* Na$_{5}$AuCl$_{4}$ in C2/m: revTPSS computed energy gap 2.83 eV
* CuIr$_{7}$ in Fm-3m, (001) plane strained biaxially by -3%, remaining dimensions unchanged: CHGNet 0.3.0 (machine-learned potential) energy difference ΔE with respect to the unstrained lattice 63.70 meV/atom, half-trace of the in-plane stress tensor (compression negative) -25.92 GPa